## InGa3O6 (space group P-1), interstitial Cl
r²SCAN, against HSE06's band edges results
defect donor level below the conduction band edge: 1.28 eV
acceptor transition level relative to the valence band maximum: 2.48 eV
distance of the deepest charge transition level from the closer band edge: 1.28 eV

## Cu2 Pb1 S4 Si1 (space group #154)
HSE06 hybrid DFT results
computed Eg^dir: 2.55 eV

## Hf1 S2 Se1 Tl2 (space group #11)
r²SCAN+rVV10 results
heat of formation: -1.1 eV atom⁻¹

## C48 Mg31 Nb1 (space group #8)
r2SCAN meta-GGA results
shear modulus μ: 69 GPa
modulus of elasticity: 174 GPa

## Au1 In3 Mg6(001) (space group #123)
r2SCAN meta-GGA results
surface energy per unit area: 0.8 J/m^2

## As1 In1 Te3 (space group #36)
rev-vdW-DF2 results
computed isolated monolayer bandgap: 0.42 eV

## As24 N8 Ru1 Sn15 Zn16 (space group #1)
r2SCAN meta-GGA results
V/N: 21 Å³/atom

## Co2 Dy2 I1 (space group #194)
r2SCAN meta-GGA results
V/N: 23 Å³/atom